First-principles data

MgK2GeSe4 [I-42m, #121], (110) in-plane biaxial strain of +3.6%, no out-of-plane cell relaxation | GGA-PBEsol | strain energy per atom 12.48 meV atom⁻¹ | average in-plane stress (tensile positive) 1.953 GPa
HgZn5S4Te2 [R3], +3% shear strain between [11-20] and [0001] | PET-OMAD-S (machine-learned potential) | strain energy per atom 1.350 meV atom⁻¹ | tangential stress 0.632 GPa
Mo4WTa [Cmmm, #65], -2% (010) biaxial strain | EAM (force field) | strain energy per atom 18.38 meV atom⁻¹ | average in-plane stress (tensile positive) -9.179 GPa
ordered Hf0.2Zr0.8S0.6Se1.4 [P3m1, #156], [11-20] axis strained uniaxially by +2% | CHGNet 0.3.0+D3(BJ) (machine-learned potential) | strain energy per atom 1.115 meV atom⁻¹ | uniaxial stress (tension positive) 0.760 GPa
ordered In0.25Ga0.25Al0.5P [P-42m, #111], [001] axis strained uniaxially by +1.6% | GFN1-xTB (tight binding) | strain energy per atom 1.085 meV atom⁻¹ | uniaxial stress (tension positive) 0.981 GPa
LaBrClI [Pm, #6], +2.25% shear deformation between [100] and [010] | GGA-PBEsol | strain energy per atom 1.066 meV atom⁻¹ | tangential stress 0.494 GPa
ordered Sn0.6Ge0.4S2 [P-3m1, #164], -0.8% (0001) biaxial strain | rev-vdW-DF2 | strain energy per atom 1.253 meV atom⁻¹ | average in-plane stress (tensile positive) -1.165 GPa
Al2ScN3 [I-4m2, #119], [001] axis strained uniaxially by +1% | BEEF-vdW | strain energy per atom 0.509 meV atom⁻¹ | uniaxial stress (tension positive) 1.435 GPa
coesite (silica), (100) in-plane biaxial strain of +2.4%, no out-of-plane cell relaxation | r²SCAN | strain energy per atom 10.21 meV atom⁻¹ | average in-plane stress (tensile positive) 5.892 GPa
B19 IrW, +1.6% (001) biaxial strain | PET-OMat-S (machine-learned potential) | strain energy per atom 15.16 meV atom⁻¹ | average in-plane stress (tensile positive) 9.824 GPa
dolomite-type BaB2SnO6, -1.5% (0001) biaxial strain | r2SCAN+SOC | strain energy per atom 3.472 meV atom⁻¹ | average in-plane stress (tensile positive) -2.838 GPa
AlIn2AsSb2 [P3m1, #156], +1% (0001) biaxial strain | GGA-PBEsol | strain energy per atom 1.875 meV atom⁻¹ | average in-plane stress (tensile positive) 0.971 GPa
KLaS2 (potassium lanthanum sulfide) [R-3m, #166], [1-100] axis strained uniaxially by +3% | PBEsol+D3 | strain energy per atom 5.364 meV atom⁻¹ | uniaxial stress (tension positive) 2.078 GPa
AuCs2Cl [Cmcm, #63], +1.2% (001) biaxial strain | PET-OMat-S+D3(BJ) (machine-learned potential) | strain energy per atom 0.784 meV atom⁻¹ | average in-plane stress (tensile positive) 0.251 GPa
Sc2InN3 [I4/mmm], +1.5% biaxial strain in the (001) plane | PET-MAD-S 1.6 (machine-learned potential) | strain energy per atom 5.623 meV atom⁻¹ | average in-plane stress (tensile positive) 4.915 GPa
AgHg2GaTe4 [I-42m], +1.2% biaxial strain in the (001) plane | r2SCAN+D3(BJ)-ATM+SOC | strain energy per atom 1.176 meV atom⁻¹ | average in-plane stress (tensile positive) 0.483 GPa